Computed values

At the HSE06 hybrid DFT level, V_Si near the interface of Si0.75Ge0.25 grown pseudomorphically on Si(001) (4.8 Å from interface 1 into the Si, bonded to 4 Si atoms) (remark: one site in one model; shallow levels aren't counted) shows a preferred charge state in the p-type limit (Fermi level at the Si0.75Ge0.25 VBM) of 0.00 e and a stable charge state for the Fermi level at the Si0.75Ge0.25 conduction band minimum of -2 e.